Calculated properties

| Compound | Case | Theory | Remark | Result |
|---|---|---|---|---|
| bare RuAl (110) substrate | C atom (bonded to F and 2 C, and to Ru of the surface; one of 2 alike) of intact adsorbed hexafluorobutadiene, coverage = 1.00/nm2 | r²SCAN ΔSCF on r²SCAN+rVV10 geometries | its lab check passed, but had no case like this; at best metastable, as a reacted form is lower | EB(C 1s) (EF = 0, calibrated to one experimental line) 286.00 eV |
| W(110) (clean surface) | C atom (bonded to 3 H and S) of intact adsorbed MeSH, coverage = 0.88/nm2 | r²SCAN ΔSCF on r²SCAN+rVV10 geometries | its lab check passed, but had no case like this; at best metastable, as a reacted form is lower | EB(C 1s) (EF = 0, calibrated to one experimental line) 285.01 eV |
| bare Ru(0001) | C atom (bonded to H, 2 C and Ru, and to Ru of the surface; one of 2 alike) of intact adsorbed Ru(EtCp)2, coverage 0.99 per nm² | RPBE ΔSCF on r²SCAN+rVV10 geometries | its lab check passed, but had no case like this; at best metastable, as a reacted form is lower | EB(C 1s) (EF = 0, calibrated to one experimental line) 284.90 eV |
| clean m-HfO2(001) | C atom (bonded to 2 C and N) of intact adsorbed aniline, coverage = 0.95/nm2 | HSE06 ΔSCF on r²SCAN+rVV10 geometries | its lab check passed, but had no case like this; the surface is metastable, as it has a lower form | C 1s XPS binding energy referred to the vacuum level of the surface before adsorption and calibrated to a single measured peak 291.58 eV |
| Cu(111) (clean surface) | C atom (bonded to N, and to 3 Cu of the surface) of intact adsorbed CN, coverage = 1.14/nm2 | PBEsol ΔSCF on r²SCAN+rVV10 geometries | its lab check passed, but had no case like this | EB(C 1s) (EF = 0, calibrated to one experimental line) 284.17 eV |
| TiN(001)/monoclinic HfO2(010)/TiN(001) capacitor with excess oxygen (3.7 atoms/nm²) | added C atom (bonded to 5 Ti at 2.08 to 2.13 Å; in the electrode's outer plane) at C on N's site (in the electrode's outer plane) in a stack | PBEsol ΔSCF on r²SCAN geometries | atoms' shifts narrowly missed their lab check; one small model of the interface; the oxide's binding energies are probably too high | EB(C 1s) relative to EF, calibrated to one measured peak 282.25 eV |
| dried amorphous SiO2, with strained, exposed Si and 1.4 free OH per nm² | C atom (bonded to 2 O and C) of intact adsorbed tBuCOOH, coverage 0.69 per nm² | HSE06 ΔSCF on r²SCAN+rVV10 geometries | its lab check passed, but had no case like this; one small patch, and a learned potential made the glass; the surface is metastable, as it has a lower form; at best metastable, as a reacted form is lower; less sure, as electrons probably drifted into a level that the hole pulls down | C 1s XPS binding energy referred to the vacuum level of the surface before adsorption and calibrated to a single measured peak 296.05 eV |
| Mo(110) (clean surface) | C atom (in C10H24MoN3; bonded to 3 H and N; one of 2 alike) of reacted Mo(NtBu)2(NMe2)2 (split into C10H24MoN3 (on Mo) and C2H6N (on Mo)), coverage = 0.65/nm2 | PBEsol ΔSCF on r²SCAN+rVV10 geometries | its lab check passed, but had no case like this; other products may be lower | EB(C 1s) (EF = 0, calibrated to one experimental line) 285.39 eV |
| bare NiAl(110) | C atom (in a molecule with no bond to the surface; bonded to 3 C and Ru; one of 2 alike) of intact adsorbed Ru(EtCp)2, coverage 1.08 per nm² | r²SCAN ΔSCF on r²SCAN+rVV10 geometries | its lab check passed, but had no case like this; the hole is probably overscreened in this small cell | EB(C 1s) (EF = 0, calibrated to one experimental line) 284.64 eV |
| Si(100)-(2×1) with two H atoms per dimer, one at each end | C atom (in C2HF3O2; bonded to 3 F and C) of reacted CF3COOH (inserted into a surface Si-Si bond), coverage = 0.85/nm2 | PBEsol ΔSCF on r²SCAN+rVV10 geometries | other products may be lower; less sure, as electrons probably drifted into a level that the hole pulls down | C 1s XPS binding energy referred to the vacuum level of the surface before adsorption and calibrated to a single measured peak 296.59 eV |
| amorphous Al2O3 with 7.2 OH per nm² | C atom (bonded to 3 H and S) of intact adsorbed MeSH, coverage 0.90 per nm² | PBEsol ΔSCF on r²SCAN+rVV10 geometries | its lab check passed, but had no case like this; one small patch, and a learned potential made the glass; the surface is metastable, as it has a lower form | C 1s XPS binding energy referred to the vacuum level of the surface before adsorption and calibrated to a single measured peak 291.00 eV |
| gaseous trifluoroiodomethane (CF3I) | C atom (bonded to 3 F and I), isolated molecule | PBEsol ΔSCF on r²SCAN+rVV10 geometries | - | EB(C 1s) (E_vac = 0, calibrated to one experimental line) 298.88 eV; ΔEB(C 1s) relative to C bound to 4 H in CH4(g) 8.04 eV |
| bare TiN(100) | C atom (bonded to 2 H and 2 C; one of 2 alike) of intact adsorbed 3-hexyne, coverage 0.86 per nm² | PBEsol ΔSCF on r²SCAN+rVV10 geometries | its lab check passed, but had no case like this; a bond of the surface opens; the hole is probably overscreened in this small cell | EB(C 1s) (EF = 0, calibrated to one experimental line) 285.59 eV |
| gaseous (3-aminopropyl)triethoxysilane (APTES) | C atom (bonded to 2 H, N and C), gas phase, single molecule | r²SCAN ΔSCF on r²SCAN+rVV10 geometries | - | EB(C 1s) (E_vac = 0, calibrated to one experimental line) 290.94 eV; ΔEB(C 1s) relative to C bound to 4 H in CH4(g) 0.10 eV; C 1s binding-energy shift excluding final-state relaxation, relative to C coordinated to 4 H in gaseous CH4 0.94 eV; screening term in ΔEB(C 1s) relative to C bound to 4 H in CH4(g) -0.84 eV |
| gaseous diethylzinc (ZnEt2) | C atom (bonded to 3 H and C; one of 2 alike), gas phase, single molecule | RPBE ΔSCF on r²SCAN+rVV10 geometries | its lab check passed, but lacked some of these elements | EB(C 1s) (E_vac = 0, calibrated to one experimental line) 290.33 eV; ΔEB(C 1s) relative to C bound to 4 H in CH4(g) -0.51 eV |
| gaseous hexafluoroethane (C2F6) | C atom (bonded to 3 F and C; one of 2 alike), gas phase, single molecule | RPBE ΔSCF on r²SCAN+rVV10 geometries | - | EB(C 1s) (E_vac = 0, calibrated to one experimental line) 299.22 eV; ΔEB(C 1s) relative to C bound to 4 H in CH4(g) 8.38 eV |
| gaseous butylphosphonic acid (BuPO3H2) | C atom (bonded to 2 H, C and P), isolated molecule | RPBE ΔSCF on r²SCAN+rVV10 geometries | - | EB(C 1s) (E_vac = 0, calibrated to one experimental line) 290.78 eV; ΔEB(C 1s) relative to C bound to 4 H in CH4(g) -0.06 eV |
| (0001)-oriented β-Si3N4 with surface concentrations of 6.0 × 10¹⁴ NH2/cm² and 6.0 × 10¹⁴ NH/cm² | C atom (in CH5AlN; bonded to 3 H and Al) of the adsorbed product of the step N-AlMe2* + NH3 → N-AlMe(NH2)* + CH4 (earlier: AlMe3 monomer binds at N-H and loses Me as CH4), coverage = 0.67/nm2 | HSE06 ΔSCF on r²SCAN+rVV10 geometries | its lab check passed, but had no case like this; the product may have lower forms | C 1s XPS binding energy referred to the vacuum level of the surface before adsorption and calibrated to a single measured peak 287.41 eV |
| Al(111) (clean surface) | C atom (in C2H5Zn; bonded to 2 H, C and Zn) of reacted ZnEt2 (split into C2H5Zn (on Al) and C2H5 (on Al)), coverage = 0.91/nm2 | r²SCAN ΔSCF on r²SCAN+rVV10 geometries | its lab check passed, but had no case like this; other products may be lower | EB(C 1s) (EF = 0, calibrated to one experimental line) 283.32 eV |
| Ir(111) (clean surface) | C atom (in CH3; bonded to 3 H, and to Ir of the surface) of the adsorbed product of the step Pt(MeCp)Me3 → Pt(MeCp)Me2* + Me*, coverage = 0.98/nm2 | RPBE ΔSCF on r²SCAN+rVV10 geometries | its lab check passed, but had no case like this; the product may have lower forms | EB(C 1s) (EF = 0, calibrated to one experimental line) 282.94 eV |
| gaseous (tert-butylimido)tris(diethylamido)tantalum (Ta(NtBu)(NEt2)3) | C atom (bonded to N and 3 C), gas phase, single molecule | r²SCAN ΔSCF on r²SCAN+rVV10 geometries | its lab check passed, but lacked some of these elements | EB(C 1s) (E_vac = 0, calibrated to one experimental line) 290.81 eV; ΔEB(C 1s) relative to C bound to 4 H in CH4(g) -0.03 eV; C 1s binding-energy shift excluding final-state relaxation, relative to C coordinated to 4 H in gaseous CH4 1.48 eV; screening term in ΔEB(C 1s) relative to C bound to 4 H in CH4(g) -1.51 eV |
| Si0.5Ge0.5(100)-(2×1), with one H on each dimer atom | C atom (in C4F6; bonded to 2 F and C, and to Si of the surface) of reacted hexafluorobutadiene (inserted into a surface Ge-Si bond), coverage 0.82 per nm² | r²SCAN ΔSCF on r²SCAN+rVV10 geometries | its lab check passed, but had no case like this; one random arrangement of the alloy; other products may be lower | C 1s XPS binding energy referred to the vacuum level of the surface before adsorption and calibrated to a single measured peak 293.64 eV |
| bare β-Ga2O3 (010) surface | C atom (in C5H7O2; bonded to H and 2 C) of reacted acetylacetone (enol) (split into C5H7O2 (on Ga) and H (on O)), coverage = 0.73/nm2 | r²SCAN ΔSCF on r²SCAN+rVV10 geometries | its lab check passed, but had no case like this; the surface is metastable, as it has a lower form; other products may be lower | C 1s XPS binding energy referred to the vacuum level of the surface before adsorption and calibrated to a single measured peak 290.63 eV |
| bare Co(0001) | C atom (in CO; bonded to O, and to 3 Co of the surface) of reacted Mo(CO)6 (split into C5MoO5 (on Co) and CO (on Co)), coverage 1.19 per nm² | PBEsol ΔSCF on r²SCAN+rVV10 geometries | its lab check passed, but had no case like this; other products may be lower | EB(C 1s) (EF = 0, calibrated to one experimental line) 285.32 eV |
| gaseous tris(methylcyclopentadienyl)scandium (Sc(MeCp)3) | C atom (bonded to 3 C and Sc; one of 3 alike), isolated molecule | PBEsol ΔSCF on r²SCAN+rVV10 geometries | its lab check passed, but lacked some of these elements | EB(C 1s) (E_vac = 0, calibrated to one experimental line) 289.83 eV; ΔEB(C 1s) relative to C bound to 4 H in CH4(g) -1.01 eV |
| clean (001) face of TiSi2 in the C54 structure | C atom (bonded to 3 H and N; one of 6 alike) of intact adsorbed HfCp(NMe2)3, coverage = 0.64/nm2 | RPBE ΔSCF on r²SCAN+rVV10 geometries | its lab check passed, but had no case like this; the thin slab distorts; the surface is metastable, as it has a lower form; partly dissociated, with a bond stretched by over 18%; the hole is probably overscreened in this small cell; a charge-transfer final state, so the main line may lie higher | EB(C 1s) (EF = 0, calibrated to one experimental line) 285.99 eV |
| Rh(111) (clean surface) | C atom (bonded to 3 H and C; one of 2 alike) of intact adsorbed acetone, coverage = 1.01/nm2 | r²SCAN ΔSCF on r²SCAN+rVV10 geometries | - | EB(C 1s) (EF = 0, calibrated to one experimental line) 283.92 eV |
| adsorbate-free (111) surface of CoSi2 with Si/Co/Si as its top three atomic layers | C atom (in CH3AlCl; bonded to 3 H and Al) of reacted AlMe2Cl (split into CH3AlCl (on Co and Si) and CH3 (on Si)), coverage = 0.91/nm2 | r²SCAN ΔSCF on r²SCAN+rVV10 geometries | its lab check passed, but had no case like this; other products may be lower | EB(C 1s) (EF = 0, calibrated to one experimental line) 283.32 eV |
| gaseous N,N'-diisopropylformamidine (HiPr-fmd) | C atom (bonded to 3 H and C; the lower in binding energy of 2 such; one of 2 alike), gas phase, single molecule | RPBE ΔSCF on r²SCAN+rVV10 geometries | - | EB(C 1s) (E_vac = 0, calibrated to one experimental line) 289.94 eV; ΔEB(C 1s) relative to C bound to 4 H in CH4(g) -0.91 eV |
| a-InGaZnO4 (6.9 OH/nm²) | C atom (in a molecule with no bond to the surface; bonded to 2 H and 2 C; one of 2 alike) of intact adsorbed Ru(EtCp)2, coverage = 0.86/nm2 | r²SCAN ΔSCF on r²SCAN+rVV10 geometries | its lab check passed, but had no case like this; one small patch, and a learned potential made the glass; the surface is metastable, as it has a lower form | C 1s XPS binding energy referred to the vacuum level of the surface before adsorption and calibrated to a single measured peak 290.07 eV |
| gaseous bis(trimethylsilyl)tellurium (Te(SiMe3)2) | C atom (bonded to 3 H and Si; one of 6 alike), gas phase, single molecule | r²SCAN ΔSCF on r²SCAN+rVV10 geometries | its lab check passed, but lacked some of these elements | EB(C 1s) (E_vac = 0, calibrated to one experimental line) 289.74 eV; ΔEB(C 1s) relative to C bound to 4 H in CH4(g) -1.10 eV; C 1s binding-energy shift excluding final-state relaxation, relative to C coordinated to 4 H in gaseous CH4 0.02 eV; screening term in ΔEB(C 1s) relative to C bound to 4 H in CH4(g) -1.12 eV |
| gaseous tetraethoxysilane (Si(OEt)4) | C atom (bonded to 3 H and C; one of 4 alike), isolated molecule | r²SCAN ΔSCF on r²SCAN+rVV10 geometries | - | EB(C 1s) (E_vac = 0, calibrated to one experimental line) 290.43 eV; ΔEB(C 1s) relative to C bound to 4 H in CH4(g) -0.41 eV; C 1s binding-energy shift excluding final-state relaxation, relative to C coordinated to 4 H in gaseous CH4 0.22 eV; screening term in ΔEB(C 1s) relative to C bound to 4 H in CH4(g) -0.63 eV |